DFT results

Calculations on an Ag(Sb) center in Sb2SnTe4 (No. 166) (sublattice concentration 1/8) with r²SCAN+rVV10 yield a substitution energy of 0.41 eV.

With r²SCAN+rVV10, we obtain for an Al(Sn) center (site 2 of 3) in ordered Sn0.3Ge0.1Si0.6 (No. 160) (sublattice concentration 1/12) a substitution energy of -0.10 eV.

Calculations on a Ga(Si) center (site 1 of 7) in Si13Sn (No. 44) (sublattice concentration 1/26) with DFT (LDA) (remark: doubtful: it includes the strain energy of another functional's geometry) yield a substitution energy of 0.56 eV.

With HSE06+D3(BJ), we obtain for a Bi(Se) center (site 6 of 7) in ordered Sn0.75Ge0.25S0.25Se1.75 (No. 156) (sublattice concentration 1/21) (remark: doubtful: it includes the strain energy of another functional's geometry) a substitution energy of 1.76 eV.

With DFT-PBEsol, we obtain for a S(O) center (4-fold site) in O8SiZr3 (No. 121) (sublattice concentration 1/32) a substitution energy of 4.32 eV.

Calculations on a Li(Ru) center in FeSi-type GeRu (sublattice concentration 1/16) with DFT (r2SCAN) yield a substitution energy of -0.38 eV.

Calculations on a Pt(Ir) center in CoIrSi4 (No. 123) (sublattice concentration 1/4) with DFT-PBEsol yield a substitution energy of -0.08 eV.

Calculations on an O(N) center (site 2 of 2) in As3Ga7N2P2 (No. 1) (sublattice concentration 1/4) with r²SCAN+D3(BJ)-ATM (remark: doubtful) yield a substitution energy of -1.71 eV.

Calculations on a Pb(Sn) center in Rh3SnSr2 (No. 166) (sublattice concentration 1/4) with DFT-PBEsol yield a substitution energy of 0.94 eV.

Calculations on Al substituting for Sn in Co4Ga3Sn (R-3m) (1 in 4) with PET-OMat-S (machine-learned potential) yield a substitution energy of -1.46 eV.

With DFT (r2SCAN), we obtain for a Bi(Te) center (next to 6 Sn) in Ge2S3Sn4Te3 (No. 6) (sublattice concentration 1/6) a substitution energy of 1.03 eV.

With SevenNet-0 (machine-learned potential), we obtain for Pd substituting for Ru in RuNi7 (Fm-3m) (1 in 4) a substitution energy of 0.02 eV.

Calculations on a F(O) center (site 3 of 6) in BaO8V3 (No. 11) (sublattice concentration 1/32) with hybrid DFT (HSE06) yield a substitution energy of -0.01 eV.

With hybrid DFT (HSE06), we obtain for a Si(As) center (site 1 of 2) in ordered Ca4As2.5P0.5 (No. 82) (sublattice concentration 1/10) a substitution energy of 2.06 eV.

Calculations on Ag substituting for Pt in Sr6RhPt (P-31c) (1 in 4) with r²SCAN+SOC yield a substitution energy of 1.54 eV.

Calculations on a Ca(Nb) center in A15 Nb3Si (No. 223) (sublattice concentration 1/24) with DFT (r2SCAN) yield a substitution energy of 2.42 eV.